formula  system  theory  result
exchange reaction WO₂Cl₂(g) + SiH(CH₃)₃(g) → WH(O)₂Cl(g) + SiCl(CH₃)₃(g)  -  ωB97X-D3(BJ)  W-Cl distance (reacting bond in the first reactant) 2.25 Å; W-Cl Mayer bond order (reacting bond in the first reactant) 1.09; Hirshfeld charge on the W in the first reactant 0.78 e; Si-H distance (reacting bond in the second reactant) 1.49 Å; Si-H Mayer bond order (reacting bond in the second reactant) 0.94; Hirshfeld charge on the Si in the second reactant 0.36 e
gas-phase TS for protolytic formation of W(OH)₄Cl₂ from W(OH)₃Cl₃ and H₂O with release of HCl  on the S = 0 spin surface  ωB97X-D3(BJ)  W-Cl distance (breaking bond) 3.01 Å; W-Cl Mayer bond order (breaking bond) 0.35; H-O distance (breaking bond) 1.34 Å; H-O Mayer bond order (breaking bond) 0.27; W-O distance (forming bond) 2.07 Å; W-O Mayer bond order (forming bond) 0.72
gas-phase protonolysis transition state [WOCl₄ + CH₃C(O)OH → WO(CH₃C(O)O)Cl₃ + HCl]  on the S = 0 spin surface  ωB97X-D3(BJ)  W-Cl distance (breaking bond) 3.94 Å; W-Cl Mayer bond order (breaking bond) 0.08; H-O distance (breaking bond) 1.91 Å; H-O Mayer bond order (breaking bond) 0.00; W-O distance (forming bond) 1.95 Å; W-O Mayer bond order (forming bond) 0.96